crystal & symmetry & case & functional & remark & result & lab value \\
\hline
PdCuAu & P2/c & 2:2 superlattice & PET-OMat-S (machine-learned potential) & - & atomic volume 15.2 Å³ per atom & - \\
ZrHfS$_{2}$Se$_{2}$ & P3m1 & 1:1 superlattice & PET-MAD-S 1.6+D3(BJ) (machine-learned potential) & - & atomic volume 23.9 Å³ per atom & - \\
Sb$_{2}$FeGaO$_{6}$ & R3 & - & DFT (LDA) & not the ground state & theoretical band gap 0.70 eV & - \\
CrMoNi6 & Pmm2 & 1 + 1 superlattice & DFT-PBE & - & atomic volume 11.5 Å³ per atom & - \\
PdBrCl & R-3m & 4 + 4 superlattice & rev-vdW-DF2 & - & theoretical band gap 0.00 eV & - \\
BaSrW2O6 & P4/mmm & - & DFT-PBEsol & - & ρ$_{calc}$ 8.921 g/cc; mean nearest-neighbour (NN) spacing 2.158 Å; lattice constant a 4.002 Å; c-axis lattice parameter 8.003 Å; mean interatomic distance between tungsten and its 6 nearest neighbouring atoms 2.001 Å & - \\
indium monosulfide (InS) & - & 2D slab, bilayer, parallel stacking, S over S & PBE0@PBE & - & theoretical band gap 2.98 eV & - \\
Ru$_{2}$SiP & Pmc2$_{1}$ & - & SevenNet-l3i5 (machine-learned potential) & - & E$_{form}$ -0.60 eV/atom & - \\
Al$_{2}$ScLaO$_{6}$ & P4/mmm & 1:1 superlattice & DFT-r2SCAN & - & hole effective mass m$_{h}$* harmonically averaged over directions 0.852 m0 & - \\
tin disulfide (SnS$_{2}$) & - & 2D slab, bilayer, parallel stacking, S over S & DFT (LDA) & - & theoretical smallest direct gap 1.740 eV & - \\
Bi2SeTe2 & - & sheet, two layers, parallel, Te over Se & PBE+D3(BJ) & - & theoretical smallest direct gap 0.573 eV & - \\
W$_{2}$Mo$_{2}$S$_{4}$Se$_{3}$Te & Pm & 1:1 superlattice & r2SCAN+D3(BJ) & - & ρ$_{calc}$ 7.362 g/cc; mean nearest-neighbour (NN) spacing 2.460 Å; lattice constant a 5.630 Å; b 3.258 Å; c-axis lattice parameter 12.94 Å; lattice parameter β (conventional cell) 90.40 ° & - \\
KRbCl$_{2}$ & P4/mmm & 1:1 superlattice & RPBE & - & bulk modulus K 15 GPa & K0.5Rb0.5Cl (alloy, rock salt, Fm-3m): bulk modulus = 16.9 GPa (300 K, adiabatic, from single-crystal constants, resonance) \\
ZrClF & P63/mmc & - & DFT-PBE & - & atomic volume 23.3 Å³ per atom & - \\
VMoS$_{4}$ & P-6m2 & - & rev-vdW-DF2 & - & lattice constant a 3.164 Å; c-axis lattice parameter 12.07 Å; ρ$_{calc}$ 4.367 g/cc; mean nearest-neighbour (NN) spacing 2.379 Å; mean interatomic distance between sulfur and its 3 nearest neighbouring atoms 2.379 Å & - \\
Ti2MoWSe8 & P-6m2, No. 187 & superlattice, 2/2 stacking & r2SCAN+D3(BJ) & - & density of electronic states g(E) within roughly 0.4 eV on either side of the Fermi level 0.277 states/eV per atom & - \\
Cu$_{2}$AgNi & I4/mmm & - & SevenNet-0 (machine-learned potential) & - & C$_{44}$ 45.83 GPa & - \\
NiCoRhRu & Pc & 2:2 superlattice & PET-OMat-S (machine-learned potential) & - & atomic volume 12.6 Å³ per atom & - \\
GaAlIn2SSe3 & P3m1 & superlattice, 1/1 stacking & HSE06@PBE & - & theoretical band gap 1.35 eV & - \\
PdCoSbAs & Pmm2 & - & DFT-PBEsol & - & E$_{form}$ -0.28 eV/atom & - \\
GaInSe$_{2}$ & - & 2D slab & PBE+D3(BJ) & - & theoretical band gap 1.60 eV & - \\
niobium diselenide (NbSe$_{2}$) & - & 2D slab, two monolayers stacked with a 180° twist, selenium over hollow sites & DFT-r2SCAN & - & vacuum work function 5.72 eV & - \\
RuTiLaKO$_{6}$ & P4mm & 1:1 superlattice & DFT-PBEsol & - & theoretical band gap 0.00 eV & - \\
SbGaSe2S & - & sheet, two layers, turned 180°, Se over S & PBE+D3 & doubtful: it includes the strain energy of another functional's geometry & interlayer binding energy of the bilayer 0.210 J m⁻² & - \\